First-principles data

* BaMg2GeSi (I4mm): r²SCAN imaginary part of the interband dielectric function at 3 eV 19, imaginary part of the interband dielectric function at 5 eV 6.9
* C₉H₂₇Si₃Sn (#155): r²SCAN+rVV10 shortest C–H distance 1.09 Å, shortest Si–C distance 1.88 Å, shortest Sn–Si distance 2.59 Å
* Li₃CuO₃ (#136): r²SCAN me* 1.70 m₀
* ordered In₀.₅Ga₀.₅ (#47): r²SCAN avg. Bader charge (In) 0.12 e, avg. Bader charge (Ga) -0.12 e
* Zr₅InBi₃ (#193): r²SCAN bandgap calculated with spin–orbit coupling (SOC) 0.00 eV
* Fe₃Pt₁₃ (#38): r²SCAN total magnetic moment per atom 0.95 μ_B/atom
* Ca₃Cu₂Ge₃ (#63): r²SCAN average volume per atom 20.4 Å^3/atom
* C₁₅H₁₃BrN₂O (#4): r²SCAN+rVV10 electron effective mass for density of states calculations 6.0 m₀, Nc at 300 K 3.7e+20 per cm³, energy difference between the first and second conduction bands 0.00 eV, mh 7.1 m₀, DOS effective mass m*_DOS (holes) 8.8 m₀, effective density of states in the valence band at 300 K 6.6e+20 per cm³